Simulation summary

Q: What does PET-MAD-S 1.6 (machine-learned potential) give for phenacite-type germanium nitride?
A: The V/N is 12.3 A^3/atom.

Q: What does GFN1-xTB (tight binding) give for a nanosheet of ReMo2WS8 (in-plane strain: -2.4%, biaxial)?
A: The mean density of states in a window of roughly ±0.2 eV centred on E<sub>F</sub> is 0.352 states/eV per atom, the ΔE vs. the undeformed cell is 12.55 meV atom⁻¹ and the mean in-plane 2D stress (positive = tensile) is -2.690 N/m.